formula  space group  case  theory  result  measured
In2GaAlP4  Cm  -2% biaxial strain in the (001) plane  r2SCAN  lattice constant a 13.04 Å; lattice constant b 3.929 Å; lattice constant c 7.070 Å; density 4.178 g/cm³; mean distance to the nearest neighbour 2.393 Å; shortest distance from Ga to its first shell of neighbours 2.350 Å  -
HfO5W  Pm, monoclinic  -0.75% isotropic strain within the (100) plane  PBE  lattice constant a 3.926 Å; lattice constant b 3.797 Å; lattice constant c 6.608 Å; density 7.549 g/cm³; mean distance to the nearest neighbour 1.901 Å; shortest distance from O to its first shell of neighbours 1.802 Å  -
As3Ga2In  P3m1, trigonal  -  PBEsol  lattice constant a 4.105 Å; lattice constant c 10.09 Å; density 5.401 g/cm³; mean distance to the nearest neighbour 2.479 Å  -
AlTi  R-3m, rhombohedral  -  PBE  lattice constant a 2.884 Å; lattice constant c 14.00 Å; density 3.697 g/cm³; mean distance to the nearest neighbour 2.867 Å  AlTi (P4/mmm): density 3.91 g/cm³
CoNiSi4  C2/m, monoclinic  -2.4% isotropic strain within the (001) plane  PBEsol  lattice constant a 12.21 Å; lattice constant b 3.679 Å; lattice constant c 6.666 Å; density 5.158 g/cm³; mean distance to the nearest neighbour 2.273 Å; shortest distance from Ni to its first shell of neighbours 2.278 Å  -
Fe5Ni  Cmmm, orthorhombic  +0.75% isotropic strain within the (001) plane  PBE  lattice constant a 4.073 Å; lattice constant b 8.710 Å; lattice constant c 4.023 Å; density 7.863 g/cm³; mean distance to the nearest neighbour 2.479 Å; shortest distance from Ni to its first shell of neighbours 2.484 Å  -
GeSn4  R-3m, rhombohedral  under uniaxial strain of -1.2% in the [010] direction  PBEsol  lattice constant a 4.508 Å; lattice constant c 55.40 Å; density 5.637 g/cm³; mean distance to the nearest neighbour 2.717 Å; shortest distance from Sn to its first shell of neighbours 2.651 Å; longest distance from Sn to its first shell of neighbours 2.833 Å  -
CuIr  P-6m2, hexagonal  -  PBEsol  lattice constant a 2.654 Å; lattice constant c 4.275 Å; density 16.29 g/cm³; mean distance to the nearest neighbour 2.630 Å; shortest distance from Cu to its first shell of neighbours 2.630 Å; longest distance from Cu to its first shell of neighbours 2.654 Å  -